Simulation summary

Task: estimate the DFT-PBEsol result for MnHg3Se4 (P-43m) (magnetic moments reversed on every other (001) plane).
Answer: magnetic moment 0.00 μB/atom

Task: estimate the DFT (r2SCAN) result for Sc2GeN (P63/mmc).
Answer: lattice parameter a 3.249 Å, cell length c 13.49 Å, D_calc 4.754 g/cm3 and mean nearest-neighbour distance 2.392 Å